Computed values

The neutral V_Ba defect (next to 2 Cu and 10 Ge) in Ba2CuGe3 (Fmmm) (24-atom cell) was studied in PBEsol, where its average DOS within approximately ±0.4 eV of the Fermi level equals 0.432 states/eV per atom.
Within HSEsol, ZrCoSi (Pnma) is found to have an average DOS within approximately ±0.4 eV of the Fermi level of 0.447 states/eV per atom.
A neutral H interstitial in TiNb2Cu (P4mm) (32-atom cell) was studied in r2SCAN, where its average DOS within approximately ±0.4 eV of the Fermi level equals 0.944 states/eV per atom.
Within PBEsol, ScPd4CuGa2 (P4/mmm) is found to have an average DOS within approximately ±0.4 eV of the Fermi level of 0.489 states/eV per atom.
Ir8SiO15 (P1) (middle pair) was studied in r2SCAN, where its average DOS within approximately ±0.4 eV of the Fermi level equals 0.563 states/eV per atom.
Within r2SCAN-L, SrHfPd2 (P4/mmm) is found to have an average DOS within approximately ±0.4 eV of the Fermi level of 0.593 states/eV per atom.
The neutral V_S defect (site 6 of 10) in NbW4S10 (Cm) (30-atom cell) was studied in r2SCAN+D3(BJ), where its average DOS within approximately ±0.4 eV of the Fermi level equals 0.242 states/eV per atom.
Within GFN1-xTB (tight binding), the As_Se defect (site 3 of 4) in Ti2WMoSe8 (Imm2) (1 in 16) (remark: doubtful: it relaxed to a cell whose proportions differ from the given one's by over 8%) is found to have an average DOS within approximately ±0.4 eV of the Fermi level of 0.539 states/eV per atom.
ZrFe3B2 (P6/mmm) was studied in WC, where its average DOS within approximately ±0.4 eV of the Fermi level equals 0.833 states/eV per atom, its spin polarization P close to the Fermi level equals -37.47 % and its max. atomic spin moment ms equals 0.915 μ_B.
Within vdW-DF-cx, the Si_In defect in InGaSb2 (C222) (1 in 8) is found to have an average DOS within approximately ±0.4 eV of the Fermi level of 0.418 states/eV per atom.
The Ag_Cu defect in RuIrCuAl (P4mm) (1 in 8) was studied in vdW-DF-cx, where its average DOS within approximately ±0.4 eV of the Fermi level equals 0.734 states/eV per atom.
In substituting for Sn in Pt7Sn (Fm-3m) (1 in 4) was studied in r2SCAN, where its average DOS within approximately ±0.4 eV of the Fermi level equals 0.964 states/eV per atom.
LiMgPtSb (F-43m) was studied in vdW-DF, where its average DOS within approximately ±0.4 eV of the Fermi level equals 0.144 states/eV per atom.
Within AM05, HfNb2WN4 (P-6m2) is found to have an average DOS within approximately ±0.4 eV of the Fermi level of 0.354 states/eV per atom.
Sb substituting for Te (site 2 of 2) in Pt3SSe3Te2 (Cm) (1 in 12) was studied in r2SCAN+D3(BJ), where its average DOS within approximately ±0.4 eV of the Fermi level equals 0.212 states/eV per atom.
La substituting for Ba in BaAu3Si (C2/m) (1 in 6) was studied in SOGGA, where its average DOS within approximately ±0.4 eV of the Fermi level equals 0.440 states/eV per atom.